Calculated properties

* monoclinic Ga2O3, indium–vacancy defect pair (In_Ga–V_Ga), charge -2, spin 1/2, on the Ga site with 4 O at a mean 1.84 Å and the Ga site with 6 O at a mean 2.00 Å, about Cs symmetry, nucleus: Ga with 6 O at 1.87 to 2.19 Å, part of the defect, 6.53 Å from the atom with the most spin: HSE06 ⁶⁹Ga quadrupolar coupling constant C_Q -36.9 MHz, η 0.59, Voronoi spin population of the atom 0.000 electrons
* GaN, manganese–vacancy defect pair (Mn_Ga–V_Ga), charge -3, spin 2, about Cs symmetry, nucleus: Ga with 4 N at 1.92 to 1.96 Å, 3.24 Å from the atom with the most spin, mean of 2 alike: DD-PBE0 on HSE06 geometries (remark: may be spin-contaminated) ⁶⁹Ga quadrupolar coupling constant C_Q -10.4 MHz, Voronoi spin population of the atom 0.008 electrons